Calculated properties

Formula	Case	Method	Remark	Result
α-cristobalite SiO$_2$(101) with single silanols (one OH per surface Si) at 4.9 per nm²	reaction O-H* + Cu(hfac)2 → O-Cu(hfac)* + Hhfac (first ligand exchange), 1.63 nm² cell	HSE06-D3(BJ)//r2SCAN+rVV10	r2SCAN+rVV10 missed its lab check on barriers; crowded by its periodic images; the saddle may be that of another motion	activation barrier from the adsorbed state 0.88 eV; apparent barrier referenced to separated reactants -0.31 eV; backward barrier from an intermediate 0.14 eV
H-terminated Ge(111) (one H per surface Ge atom)	etch step (*Ge)SiH2F → *GeF + SiH2(g) (SiH2 leaving), 1.25 nm² cell	HSE06-D3(BJ)//r2SCAN+rVV10 with a ωB97M-V cluster correction	r2SCAN+rVV10 missed its lab check on barriers; a lower path may exist; other bonds change too; the products lie above the transition state; the saddle covers only part of the step	E$_{act}$ 2.79 eV; maximum energy increase from any state to any later state along the reaction path, counting desorption 3.63 eV
β-Si$_3$N$_4$(0001) with respective NH$_2$ and NH surface densities of 6.0 and 6.0 nm⁻²	reaction N-H* + SiMe2Cl2 → N-SiMe2Cl* + HCl (first ligand exchange), 1.50 nm² cell	rev-vdW-DF2//r2SCAN+rVV10	r2SCAN+rVV10 missed its lab check on barriers	E$_a$ (from the adsorbed state) 0.69 eV; E(TS) − E(separated reactants) 0.27 eV